DFT results

We ran r2SCAN+rVV10 on a Pca2_1 HfO2 (011) slab in vacuum (8 cation layers) (polar axis c, at -3% biaxial strain, bare) (remark: not checked against measurements) and found that its bulk in-plane stress parallel to the 5.07 Å cell axis at the film's strain (negative if compressive) is -14.53 GPa, its σ_yy of the identically strained bulk (in-plane y ⊥ 5.07 Å lattice vector, tensile > 0) is -12.15 GPa and its absolute off-diagonal in-plane stress σ_xy of the equally strained bulk crystal (x ∥ 5.07 Å lattice vector) is 0.01 GPa.